Calculated properties

## stannite Cu2HgSnSe4 (I-42m), Au substituting for Cu, 1 in 8
r2SCAN+rVV10 results
substitution energy: 0.84 eV

## HfZrIrNi (F-43m, #216)
DFT-PBEsol results
density of states within about 0.4 eV of the Fermi level: 0.873 states/eV per atom

## Pd2B (Pnnm), Ge substituting for Pd, 1 in 16
DFT-r2SCAN results
lattice constant a: 4.645 Å
lattice constant b: 5.220 Å
lattice constant c: 3.178 Å
mean distance from the doped site to its 3 nearest neighbours: 2.204 Å
change in volume per atom: 1.200 %

## Cs₂LiSb (Cmcm, #63)
DFT-PBEsol results
remark: doubtful
hole mass (harmonic mean over directions): 1.929 m_e